| formula | space group | case | functional | remark | result |
|---|---|---|---|---|---|
| SiH2CH3* on acac-precovered NiSi(111) (mixed Ni–Si termination, 1.9 acac ligands/nm²) | - | 1.54 nm² cell, acac: acetylacetonate | rev-vdW-DF2 | - | minimum Si-Si bond length between adsorbate and surface 2.30 Å; minimum bond length from adsorbed-species silicon to surface nickel 2.60 Å; minimum bond length from adsorbed-species hydrogen to surface nickel 1.70 Å; d(C–H) in the adsorbate 1.10 Å; d(C–Si) in the adsorbate 1.88 Å; longest Si-H bond length in the adsorbate 1.60 Å |
| unsupported 6-cation-layer HfO2 (-111) slab cleaved from the monoclinic P21/c phase | - | bare, Si_Hf doping, 1 per 44 Å² cell, dopants in the first subsurface cation layer | r²SCAN+rVV10 | not checked against measurements | mean Δ bond vector, doped vs undoped, in cation layer 1 from the dopant-side face 0.11 Å; mean Δ bond vector, doped vs undoped, in cation layer 2 from the dopant-side face 0.29 Å; mean Δ bond vector, doped vs undoped, in cation layer 3 from the dopant-side face 0.13 Å; mean Δ bond vector, doped vs undoped, in cation layer 4 from the dopant-side face 0.06 Å; mean Δ bond vector, doped vs undoped, in cation layer 5 from the dopant-side face 0.03 Å; mean Δ bond vector, doped vs undoped, in cation layer 6 from the dopant-side face 0.02 Å |
| amorphous In-Ga-Zn-O (In:Ga:Zn = 2:1:3) | - | O atom (bonded to 1 In, 1 Ga and 1 Zn; 3.25 Å from the defect) at interstitial H (charge -1; as a hydroxyl; nearest metals Zn at 2.5 Å, Zn at 2.6 Å, In at 2.8 Å, Ga at 3.0 Å and In at 3.2 Å) | r²SCAN | not checked against measurements; a learned potential made the glass; it may ionize in a larger cell; metals trap two of the electrons, and in HSE06 such forms are almost never as stable as charge +1; includes a lasting rearrangement of the glass; without the cell's charged background, about 0.2 eV higher per unit of positive charge; with the core hole its sign may differ | O 1s BE shift (initial state only) vs. mean O BE of the defect-free film 0.08 eV; initial-state O 1s core-level binding energy shift relative to the same atom in the defect-free structure 0.34 eV |
| ordered Mg0.5Zn0.5Se | P-4m2, No. 115 | vanadium on the Zn site, ordered alloy | r²SCAN+rVV10 with HSE06 band edges | such peaks were too low in GaN; this method missed its lab check on levels | emission maximum assuming radiative hole capture by a center of charge 0 1.24 eV |